| crystal | space group | system | method | remark | result |
|---|---|---|---|---|---|
| Mo | No. 229 | complex of off-centre F_Mo with one H interstitial, 108-site supercell, F–H distance 2.13 Å, no shared host neighbors, F coordinated by 5 Mo and H by 3 Mo | r2SCAN meta-GGA | - | d_min(H-Mo) 1.89 Å |
| 3C-SiC | F-43m | Co on Si's site, 3C polytype, charge 0, spin 1/2, about Cs symmetry, nucleus: Si with 4 C at 1.86 to 1.89 Å, 3.13 Å from the atom with the most spin | r²SCAN on HSE06 geometries | - | spin density integrated over the atom's Voronoi cell 0.015 electrons |
| AlN | - | Sc_{Al}–Zr_{Al} center, charge +1, atom: N with 2 Al at 1.88 to 1.89 Å, 1 Zr at 2.03 Å and 1 Sc at 2.10 Å, 2.0 Å from the defect | HSE06 ΔSCF on r²SCAN geometries | such values missed their lab check | N 1s XPS chemical shift relative to the defect-free host 0.41 eV |
| aqueous-phase silicon–nitrogen bond hydrolysis assisted by NH3 in silicon nitride modeled as the Si(NH2)F2-N(SiH3)2 cluster | - | microsolvated by 3 extra waters, 1 mol/L etchant, associative route | ωB97M-V/SMD//B3LYP-D4 | this method missed its lab check | electronic energy of the pre-reaction complex with respect to the separated reactants -25.4 kJ mol⁻¹; TS1 electronic energy relative to the free reactants (Si-O bond forms) -23.9 kJ mol⁻¹; electronic energy of intermediate 1 (adduct) referenced to the infinitely separated reactants -43.0 kJ mol⁻¹; second-step (2 H transfers) transition-state electronic energy relative to the reactants at infinite separation -37.2 kJ mol⁻¹; electronic energy change on forming the second intermediate (an adduct) from the isolated reactants -99.1 kJ mol⁻¹; ΔE(TS3, H transfer) relative to isolated reactants -68.6 kJ mol⁻¹ |
| initially bare Rh(100), after adsorbing 7.0 H per nm² | - | removal of one surface atom as Rh(g), 1.15 nm² cell | r²SCAN+rVV10 | not checked against measurements; an upper bound; its electronic state is in doubt | energy required for removal at the least strongly held site found, any ligands being taken from the surface 6.56 eV |
| theta-Al2O3 | - | N_{O}–V_{Al} center, charge -2, spin 1, on the Al site with 4 O at a mean 1.77 Å and the O site with 3 Al at a mean 1.83 Å, about Cs symmetry, nucleus: O with 4 Al at 1.80 to 2.03 Å, 2.68 Å from the atom with the most spin, mean of 2 alike | r²SCAN on HSE06 geometries | in a test radical the isotropic part was over 25% off the all-electron value | a_iso(¹⁷O) -4.64 MHz; anisotropic ¹⁷O hyperfine coupling constant b (A∥ = a + 2b) -2.46 MHz |
| free-standing slab model of the anatase (I41/amd) TiO2 (101) surface containing 6 cation layers | - | 2×1, no adsorbates, 1 Zn_Ti + 1 V_O / 39 Å², dopants in the outermost cation layer | one-shot HSE06 on r²SCAN+rVV10 orbitals and geometries | not checked against measurements; the k-mesh can miss a band edge | ionization energy of the surface near the dopants 8.08 eV; IE (face away from the dopants) 8.25 eV |
| NbSi2 | No. 180 | Sb_{Nb} | r2SCAN meta-GGA | not checked against measurements | dissolution energy of Sb with elemental bulk Sb and Nb as reference states 6.25 eV |
| OH-terminated α-cristobalite SiO2(101) with 4.9 single Si-OH groups per nm² | - | band of the Si-O stretch of O bonded to Hf and Si (one mode per cell) at the reacting site after the step O-H* + Hf(MeCp)2Me(OMe) → O-Hf(MeCp)2(OMe)* + CH4, cell covering 1.6 square nanometres | DFT (PBEsol) | not checked against measurements; another conformer than in r2SCAN+rVV10; the product may have lower forms | I_IR per cell (E ⊥ surface) 240 km/mol |
| ZrN | Fm-3m | V on Zr's site | optB86b-vdW on r²SCAN geometries | not checked against measurements | dissolution energy of V with elemental bulk V and Zr as reference states 2.13 eV |
| Si(100)-(2×1), with one H on each dimer atom | - | band of the C-C stretch of CH3 bonded to C (mixed with the rock of CH3 bonded to C; the higher in wavenumber of 2 such; one mode per cell) at the reacting site after the step Si-H* + Ru(EtCp)(dmpd) → Si-Ru(EtCp)* + Hdmpd (dmpd = 2,4-dimethylpentadienyl), 1.2 nm² cell | r²SCAN+rVV10 | not checked against measurements; the product may have lower forms | I_IR per cell (E ⊥ surface) 1.4 km/mol |
| amorphous InGaZnO_x (In/Ga/Zn molar ratio 1/2/1) | - | O atom (bonded to 1 In and 2 Ga; 2.23 Å from the defect) at interstitial H (charge -1; as a hydroxyl; nearest metals Ga at 2.4 Å, Ga at 2.5 Å, In at 3.1 Å, Ga at 3.3 Å and Ga at 3.3 Å) | HSE06 on r²SCAN geometries | such values missed their lab check; a learned potential made the glass; metals trap two of the electrons, and in HSE06 such forms are almost never as stable as charge +1; includes a lasting rearrangement of the glass | ¹⁷O quadrupole coupling constant (C_Q) 3.74 MHz |
| bare monoclinic HfO2(-111) | - | ordered monolayer of the carboxylic acid C8H8O2 (R-COOH → RCOO* + H*, R = benzyl, H* on a surface anion), 4.58 molecules per nm², 2 per cell | rev-vdW-DF2 | not checked against measurements | grafting energy per molecule from the vapour onto the ungrafted surface (favourable when negative) -2.31 eV; area-normalised energy of reaction between the uncoated substrate and the vapour (negative when exothermic) -10.6 eV/nm² |
| amorphous InGaZnO4 slab bearing 6.9 OH per square nanometer of surface | - | band of the bend of OH bonded to In and Zr (the 2nd highest in wavenumber of 3 such; one mode per cell) at the reacting site after the step O-ZrCl3* + H2O → O-ZrCl2(OH)* + HCl (earlier: ZrCl4 binds at O-H and loses Cl as HCl), cell covering 1.2 square nanometres | rev-vdW-DF2 | such values missed their lab check in r2SCAN+rVV10; one small patch, and a learned potential made the glass; other bonds also changed, which the equation doesn't show; the product may have lower forms | harmonic vibrational frequency 857 cm⁻¹ |
| monoclinic HfO2(001) slab supported on non-crystalline SiO2 | - | O atom (bonded to 1 Si at 1.60 Å and 2 Hf at 2.24 to 2.27 Å; 3.6 Å from the defect's centre; at the interface) at interstitial H (charge +1; 3.3 Å into the amorphous SiO2 from the interface) in a stack | HSE06 ΔSCF | atoms' shifts narrowly missed their lab check; one small model of the interface | O 1s BE shift vs. the mean BE inside defect-free m-HfO2 1.88 eV |
| Os-doped 2H-MoTe2 (P63/mmc) with 4.17% of Mo sites substituted (5.4×10²⁰ cm⁻³) | - | 3D bulk layered phase, charge-neutral ordered dopants, undoped r2SCAN+rVV10 cell, mm2 dopant site, no spin-orbit | LAK on r²SCAN+rVV10 geometries | not checked against measurements | energy shift on doping of the lowest component of the split conduction band minimum -0.065 eV; spectral weight of the lowest level formed by splitting of the conduction band edge E_c 13 %; ΔE of the second-lowest split CBM level (doped minus undoped) 0.016 eV; spectral weight of the second-lowest sublevel of the split CBM 64 %; change in energy on doping of the third-lowest component of the split conduction band edge 0.194 eV; spectral weight of the third-lowest level into which the conduction band edge splits 13 % |
| amorphous InGaZnO_x (In/Ga/Zn molar ratio 4/1/1) | - | In atom (bonded to 5 O; 3.46 Å from the defect) at interstitial H (charge -1; as H on metal; nearest metals Zn at 1.6 Å, In at 2.4 Å, Ga at 2.9 Å, In at 3.0 Å and In at 3.0 Å) | HSE06 on r²SCAN geometries | such values missed their lab check, which had only other elements; a learned potential made the glass; usually not the lowest form at this charge | C_Q(¹¹⁵In) -221 MHz |
| single Cs atom on freestanding monolayer 1H-WSe2 with one W and its six coordinating Se atoms removed | - | - | HSE06+rVV10 on r²SCAN+rVV10 geometries | the same calculation in r2SCAN+rVV10 missed its lab check; the empty opening is metastable | binding strength at the deepest site, measured from the isolated atom (positive if bound) 3.73 eV; E_TS (through-sheet penetration, free atom = 0) -2.61 eV; energy change from an adatom on the pristine sheet to the most stable site -2.31 eV; relative energy of the pass-through transition state (zero: adatom on pristine sheet) -1.19 eV |
| unmodified RuAl (110) surface | - | ordered monolayer of the carboxylic acid C12H25NO2 (R-COOH → RCOO* + ½ H2, R = 11-aminoundecyl), areal density 3.99 nm⁻², 1-molecule supercell | BEEF-vdW on rev-vdW-DF2 geometries | not checked against measurements; r2SCAN+rVV10's magnetism here may be an artefact | grafting energy per molecule from the vapour onto the ungrafted surface (favourable when negative) -1.94 eV; WF of the uncoated surface 4.90 eV |
| Ge_2Si≡Ge• defect near the interface of SiO2 on unstrained Si0.25Ge0.75(001) | - | 0.5 Å into the Si0.25Ge0.75 from interface 2, total charge 0, reaction: Ge-H + HF → Ge-F + H2 | r²SCAN + transition-state theory with a kT/h prefactor | one path at one site in one model; not checked against measurements | log10 k_f (k_f in s⁻¹, ZPE-corrected) at 125 °C -5.5; log10 k_f (k_f in s⁻¹, ZPE-corrected) at 400 °C 2.3 |
| CTa2 | No. 164 | Nb_{Ta} | RPBE on r²SCAN geometries | not checked against measurements | dissolution energy of Nb with elemental bulk Nb and Ta as reference states 0.15 eV |
| NiSi | Pnma | randomly placed S atoms on Si sites, 12.0 per 100 lattice sites, or 24% of the Si sites | r²SCAN on PBEsol geometries | - | DOS at E_F 0.39 states/(eV atom) |
| 2H-WS2 | P63/mmc | vacancy of S next to a vacancy of W, 2H polytype, at the measured lattice, charge -2, atom: W with 5 S at 2.27 to 2.40 Å, 2.4 Å from the defect | PBEsol ΔSCF on r²SCAN geometries | such values missed their lab check, which had only other elements; the ground state's spin is unsure | W 4f XPS chemical shift relative to the defect-free host -1.19 eV |
| baddeleyite (O2Zr) | - | Ca_{Zr}–Ta_{Zr} center, charge 0, spin 1/2, about C1 symmetry, nucleus: Zr with 7 O at 2.07 to 2.22 Å, 2.22 Å from the atom with the most spin | PBEsol on HSE06 geometries | this charge is never the stable one | quadrupolar coupling constant of ⁹¹Zr -29.2 MHz; spin density integrated over the atom's Voronoi cell -0.011 electrons |
| zincblende BN | - | B_{N}, charge 0, spin 1, about Cs symmetry, nucleus: N with 4 B at 1.54 to 1.58 Å, 2.57 Å from the atom with the most spin, mean of 2 alike | HSE06 hybrid DFT | the ground state is unsure | l = 1 component of the spin population in the atom's PAW sphere 0.035 electrons |
| pristine copper (111) substrate | - | Si atom (bonded to 3 H and N, and to 2 Cu of the surface) of intact adsorbed (di-sec-butylamino)silane, surface concentration Γ = 1.14 nm⁻² | r²SCAN ΔSCF on r²SCAN+rVV10 geometries | its lab check passed, but had no case like this | Si 2p3/2 BE (vs. E_F, one-point calibration to experiment) 100.49 eV |
| polar orthorhombic (Pca21) HfO2 with N on 3.12% of the anion sites and compensating vacancies on 1.56% of the O sites | - | (111)-oriented film under -2% in-plane biaxial strain, Hf32O61N2 cell, homogeneous switching through the tetragonal structure | r2SCAN meta-GGA | the same calculation in r2SCAN+rVV10 missed its lab check; the tetragonal structure is distorted; real films switch at far lower fields | ideal coercive field from the steepest point of the switching energy profile, forward 13.5 MV/cm; intrinsic coercive field from max. dE/dP along the path, backward switching 8.8 MV/cm |
| amorphous InGaZnO_x (In/Ga/Zn molar ratio 1/4/1) | - | Zn atom (bonded to 5 O; to 4 O without the defect; 2.73 Å from the defect) at interstitial H (charge -1; as a hydroxyl; nearest metals Ga at 2.5 Å, Zn at 2.5 Å, Ga at 2.5 Å, Ga at 2.5 Å and Ga at 2.7 Å) | r2SCAN meta-GGA | such values missed their lab check; a learned potential made the glass; metals trap two of the electrons, and in HSE06 such forms are almost never as stable as charge +1; includes a lasting rearrangement of the glass; the sign means little, as η is near 1 | ⁶⁷Zn C_Q 25.1 MHz; EFG asymmetry parameter η 0.96 |
| otherwise clean 2×1 surface of fully strained Si0.5Ge0.5(001) on Si, in-plane strain −2.0% | - | reaction CH2* → CH* + H* (decomposition of an adsorbed fragment; the group's H moves to a surface Ge atom that is bonded to its site) bridging neighbouring atoms of two dimers in one row (Si and Si), cell cross-section 2.36 nm² parallel to the surface | r²SCAN+rVV10 | not checked against measurements; a state with two lone dangling bonds may have a lower, spin-polarized form; may include a dimer's change of tilt; one random arrangement of the alloy; other bonds change too; the path was followed in a higher electronic state | energy change of the reaction 0.93 eV |
| the reaction SiH3Cl* → SiH3* + Cl* on Si-terminated CoSi2(111) precovered with 3.4 (EtCp) per nm² | - | 1.49 nm² cell | harmonic transition-state theory on rev-vdW-DF2 | this method missed its lab check on clean surfaces' barriers; the layer rearranges into a lower form than its reference; the surface itself rearranges; the layer has a lower arrangement that the search missed; no saddle, and the path may rise further | log10 of the backward rate constant in site⁻¹ s⁻¹ at 300 °C and unit coverages -6.6 |
| protonolysis reaction W(CH3)5(NH2)(g) + NH3(g) → W(CH3)4(NH2)2(g) + CH4(g) | - | - | transition-state theory with Eckart tunneling on PBE0-D3(BJ)//ωB97X-D3(BJ) | the same calculation in ωB97M-V missed its lab check on rates | log10 k at 100 °C (high-pressure limit, k in cm³ molecule⁻¹ s⁻¹) -22.3; log10 k at 200 °C (high-pressure limit, k in cm³ molecule⁻¹ s⁻¹) -20.9; log10 k at 300 °C (high-pressure limit, k in cm³ molecule⁻¹ s⁻¹) -19.9; log10 k at 400 °C (high-pressure limit, k in cm³ molecule⁻¹ s⁻¹) -19.1 |
| gaseous Pd(MeCp)(allyl) | - | name: (allyl)(methylcyclopentadienyl)palladium | G0W0@ωB97X-D3(BJ)//ωB97X-D3(BJ) | not checked against measurements | binding energy of occupied level 1, counted from the highest, with levels of like energy grouped 7.0 eV; binding energy of occupied level 2, counted from the highest, with levels of like energy grouped 7.9 eV; binding energy of occupied level 3, counted from the highest, with levels of like energy grouped 8.9 eV; binding energy of occupied level 4, counted from the highest, with levels of like energy grouped 9.3 eV; binding energy of occupied level 5, counted from the highest, with levels of like energy grouped 9.7 eV; binding energy of occupied level 6, counted from the highest, with levels of like energy grouped 10.2 eV |